Task: estimate the PBEsol result for K2SeI4 (I4/mmm) (strained +3.38% in shear between [001] and [110]).
Answer: lowest ω_opt(Γ) (< 0 if imaginary) 28.38 cm-1, average high-frequency dielectric constant 4.582 and polarization-averaged long-wavelength refractive index 2.141

Task: estimate the B1WC result for In2SeCl4 (I4/mmm).
Answer: computed bandgap 2.45 eV

Q: What does LDA give for La2Y2Ge2O (I4/mmm) (at the lattice parameters of La2Y2Sn2O) (remark: doubtful: the average over energy may be far from the value at the Fermi level itself, and can even change the other way)?
A: The DOS near E_F (about ±0.2 eV) is 1.073 states/eV per atom.

Task: estimate the PBEsol result for TaTi2Mo3 (P4/mmm).
Answer: K_0 202 GPa

Q: What does DD-r2SCANH+SOC give for Ga7NP6 (I-4m2)?
A: The computed minimum direct energy gap is 1.730 eV.

Task: estimate the PET-OMat-S (machine-learned potential) result for Ga2Al2NSb3 (Cm) (remark: without LO-TO splitting).
Answer: highest optical phonon frequency at Γ 497 cm-1

Task: estimate the PET-OMat-S (machine-learned potential) result for Mo4Pt3Rh (Cmm2).
Answer: isotropic shear modulus μ (Hill approximation) 133.9 GPa, VRH Young's modulus 342.8 GPa, ν_H 0.280, speed of sound (longitudinal, polycrystalline) 5.470 km/s, isotropic aggregate V_S 3.023 km/s and θ_D from elastic constants 405.0 K

Task: estimate the r2SCAN+D3(BJ) result for zinc blende beryllium sulfide (biaxial ε_∥ = -2%, (111) plane).
Answer: computed bandgap 3.39 eV
Measurements on unstrained BeS (F-43m) find a band gap of 5.5 eV.

Task: estimate the PBEsol result for Cd4SeS2Te (Pm).
Answer: speed of sound (longitudinal, polycrystalline) 3.678 km/s, isotropic aggregate V_S 1.686 km/s and θ_D from elastic constants 186.9 K

Task: estimate the PET-OMat-S (machine-learned potential) result for TaHfMo4 (P-3m1) (remark: without LO-TO splitting).
Answer: highest optical phonon frequency at Γ 217 cm-1

Task: estimate the LDA result for tetradymite-type Bi2Te2Se (R-3m) (ε = +3% along [1-100], all other strain components zero).
Answer: E(ε) − E(0) 7.095 meV/atom and longitudinal stress in uniaxial tension (+) or compression (−) 2.361 GPa

Q: What does PET-OMat-S (machine-learned potential) give for Ga7N3As4 (R3)?
A: The cell volume per atom is 17.7 Å³/atom.